Calculations on USr2N3Cl [#187] (temperature: 300) with DFT-r2SCAN yield a largest principal value of the r2SCAN BTE lattice thermal conductivity tensor at 300 K of 6.57 W m-1 K-1, an isotopically pure average lattice thermal conductivity at 300 K (r2SCAN, BTE) of 5.15 W m-1 K-1, a 4-phonon to total scattering rate ratio for heat-carrying modes (phonon BTE, r2SCAN, 300 K) of 10 % and a Λ at κ_cum/κL = 0.5 (r2SCAN phonon BTE, 300 K) of 26.4 nm. Calculations on UCo2O6 [#162] (temperature: 300) with DFT-r2SCAN yield a largest principal value of the r2SCAN BTE lattice thermal conductivity tensor at 300 K of 25.16 W m-1 K-1, a smallest eigenvalue of the κL tensor at 300 K (r2SCAN-BTE) of 24.33 W m-1 K-1, a ratio of largest to smallest principal lattice thermal conductivity at 300 K from the phonon Boltzmann equation at the r²SCAN level of 1.03, an isotopically pure average lattice thermal conductivity at 300 K (r2SCAN, BTE) of 24.91 W m-1 K-1, a mean ratio of phonon line width to phonon frequency at 300 K (DFT-BTE, r2SCAN) of 0.7 % and a coherence fraction κC/(κP + κC) at 300 K from r2SCAN BTE calculations of 1 %. Calculations on LuSc(BO3)2 [R-3] with DFT-r2SCAN yield a largest principal value of the r2SCAN BTE lattice thermal conductivity tensor at 300 K of 9.94 W m-1 K-1, a Λ at κ_cum/κL = 0.5 (r2SCAN phonon BTE, 300 K) of 73.4 nm, an isotopically pure average lattice thermal conductivity at 300 K (r2SCAN, BTE) of 9.52 W m-1 K-1 and a 4-phonon to total scattering rate ratio for heat-carrying modes (phonon BTE, r2SCAN, 300 K) of 4 %. With DFT-r2SCAN, we obtain for LiCaCl3 [C2/m] (temperature: 300) a largest principal value of the r2SCAN BTE lattice thermal conductivity tensor at 300 K of 2.67 W m-1 K-1, a smallest eigenvalue of the κL tensor at 300 K (r2SCAN-BTE) of 1.17 W m-1 K-1, a ratio of largest to smallest principal lattice thermal conductivity at 300 K from the phonon Boltzmann equation at the r²SCAN level of 2.28, an isotopically pure average lattice thermal conductivity at 300 K (r2SCAN, BTE) of 1.78 W m-1 K-1, a mean ratio of phonon line width to phonon frequency at 300 K (DFT-BTE, r2SCAN) of 3.7 % and a coherence fraction κC/(κP + κC) at 300 K from r2SCAN BTE calculations of 11 %. With DFT-r2SCAN, we obtain for K3TlO2 [Imm2] (temperature: 300) a largest principal value of the r2SCAN BTE lattice thermal conductivity tensor at 300 K of 1.08 W m-1 K-1, a smallest eigenvalue of the κL tensor at 300 K (r2SCAN-BTE) of 0.80 W m-1 K-1, a ratio of largest to smallest principal lattice thermal conductivity at 300 K from the phonon Boltzmann equation at the r²SCAN level of 1.35, an isotopically pure average lattice thermal conductivity at 300 K (r2SCAN, BTE) of 0.94 W m-1 K-1, a mean relative phonon linewidth at 300 K (r2SCAN) of 7.3 % and a proportion of the phonon thermal conductivity due to interband tunnelling at 300 K in r2SCAN of 18 %. Calculations on Hf2AcFrO6 [#31] (temperature: 300) with DFT-r2SCAN yield a largest principal value of the r2SCAN BTE lattice thermal conductivity tensor at 300 K of 1.68 W m-1 K-1, an isotopically pure average lattice thermal conductivity at 300 K (r2SCAN, BTE) of 1.59 W m-1 K-1, a 4-phonon to total scattering rate ratio for heat-carrying modes (phonon BTE, r2SCAN, 300 K) of 15 % and a Λ at κ_cum/κL = 0.5 (r2SCAN phonon BTE, 300 K) of 6.9 nm. With DFT-r2SCAN, we obtain for α-OsP4 (temperature: 300) a largest principal value of the r2SCAN BTE lattice thermal conductivity tensor at 300 K of 25.45 W m-1 K-1, an isotopically pure average lattice thermal conductivity at 300 K (r2SCAN, BTE) of 21.64 W m-1 K-1, a 4-phonon to total scattering rate ratio for heat-carrying modes (phonon BTE, r2SCAN, 300 K) of 2 % and a Λ at κ_cum/κL = 0.5 (r2SCAN phonon BTE, 300 K) of 168.7 nm. With DFT-r2SCAN, we obtain for AlSnO4B [#62] (temperature: 300) a largest principal value of the r2SCAN BTE lattice thermal conductivity tensor at 300 K of 9.74 W m-1 K-1, an isotopically pure average lattice thermal conductivity at 300 K (r2SCAN, BTE) of 7.66 W m-1 K-1, a 4-phonon to total scattering rate ratio for heat-carrying modes (phonon BTE, r2SCAN, 300 K) of 4 % and a Λ at κ_cum/κL = 0.5 (r2SCAN phonon BTE, 300 K) of 61.6 nm. Calculations on TaAgO3 [#167] (temperature: 300) with DFT-r2SCAN yield a largest principal value of the r2SCAN BTE lattice thermal conductivity tensor at 300 K of 5.33 W m-1 K-1, a smallest eigenvalue of the κL tensor at 300 K (r2SCAN-BTE) of 5.06 W m-1 K-1, a ratio of largest to smallest principal lattice thermal conductivity at 300 K from the phonon Boltzmann equation at the r²SCAN level of 1.05, an isotopically pure average lattice thermal conductivity at 300 K (r2SCAN, BTE) of 5.15 W m-1 K-1, a mean relative phonon linewidth at 300 K (r2SCAN) of 4.1 % and a coherence fraction κC/(κP + κC) at 300 K from r2SCAN BTE calculations of 14 %. Calculations on HoLaO2Te [#129] (temperature: 300) with DFT-r2SCAN yield a largest principal value of the r2SCAN BTE lattice thermal conductivity tensor at 300 K of 6.68 W m-1 K-1, an isotopically pure average lattice thermal conductivity at 300 K (r2SCAN, BTE) of 5.08 W m-1 K-1, a 4-phonon to total scattering rate ratio for heat-carrying modes (phonon BTE, r2SCAN, 300 K) of 12 % and a Λ at κ_cum/κL = 0.5 (r2SCAN phonon BTE, 300 K) of 8.7 nm. Calculations on La4PoO4Se [#123] (temperature: 300) with r²SCAN+rVV10 yield a largest principal value of the r2SCAN BTE lattice thermal conductivity tensor at 300 K of 8.00 W m-1 K-1, a minimum over directions of the lattice thermal conductivity (LTC) at 300 K using r²SCAN with a dispersion correction of 2.60 W m-1 K-1, a ratio of the largest to the smallest principal lattice thermal conductivity at 300 K in r2SCAN with van der Waals interactions of 3.1, an isotopically pure average lattice thermal conductivity at 300 K (r2SCAN, BTE) of 6.24 W m-1 K-1, a r2SCAN+vdW average phonon linewidth-to-frequency ratio at 300 K of 1.7 % and a coherence fraction κC/(κP + κC) at 300 K from r2SCAN BTE calculations of 2 %. Calculations on CsCl-type KBr (temperature: 300) with r²SCAN+rVV10 yield a largest principal value of the r2SCAN BTE lattice thermal conductivity tensor at 300 K of 1.48 W m-1 K-1, a smallest eigenvalue of the κL tensor at 300 K (r2SCAN-BTE) of 1.48 W m-1 K-1, a ratio of largest to smallest principal lattice thermal conductivity at 300 K from the phonon Boltzmann equation at the r²SCAN level of 1.00, an isotopically pure average lattice thermal conductivity at 300 K (r2SCAN, BTE) of 1.49 W m-1 K-1, a mean ratio of phonon line width to phonon frequency at 300 K (DFT-BTE, r2SCAN) of 7.3 % and a Λ at κ_cum/κL = 0.5 (r2SCAN phonon BTE, 300 K) of 6.0 nm. Calculations on YNa5O4 [#71] with DFT-r2SCAN yield a largest principal value of the r2SCAN BTE lattice thermal conductivity tensor at 300 K of 7.01 W m-1 K-1, a Λ at κ_cum/κL = 0.5 (r2SCAN phonon BTE, 300 K) of 20.8 nm, an isotopically pure average lattice thermal conductivity at 300 K (r2SCAN, BTE) of 4.64 W m-1 K-1 and a 4-phonon to total scattering rate ratio for heat-carrying modes (phonon BTE, r2SCAN, 300 K) of 8 %. With DFT-r2SCAN, we obtain for PbAlO4B [#62] (temperature: 300) a largest principal value of the r2SCAN BTE lattice thermal conductivity tensor at 300 K of 6.06 W m-1 K-1, an isotopically pure average lattice thermal conductivity at 300 K (r2SCAN, BTE) of 4.88 W m-1 K-1, a 4-phonon to total scattering rate ratio for heat-carrying modes (phonon BTE, r2SCAN, 300 K) of 4 % and a Λ at κ_cum/κL = 0.5 (r2SCAN phonon BTE, 300 K) of 39.1 nm. With DFT-r2SCAN, we obtain for Y2BaO4 [#62] (temperature: 300) a largest principal value of the r2SCAN BTE lattice thermal conductivity tensor at 300 K of 8.63 W m-1 K-1, an isotopically pure average lattice thermal conductivity at 300 K (r2SCAN, BTE) of 5.30 W m-1 K-1, a 4-phonon to total scattering rate ratio for heat-carrying modes (phonon BTE, r2SCAN, 300 K) of 5 % and a Λ at κ_cum/κL = 0.5 (r2SCAN phonon BTE, 300 K) of 30.6 nm. Calculations on InLi3K2O4 [#14] with DFT-r2SCAN yield a largest principal value of the r2SCAN BTE lattice thermal conductivity tensor at 300 K of 2.13 W m-1 K-1, a Λ at κ_cum/κL = 0.5 (r2SCAN phonon BTE, 300 K) of 13.9 nm, an isotopically pure average lattice thermal conductivity at 300 K (r2SCAN, BTE) of 1.62 W m-1 K-1 and a 4-phonon to total scattering rate ratio for heat-carrying modes (phonon BTE, r2SCAN, 300 K) of 16 %.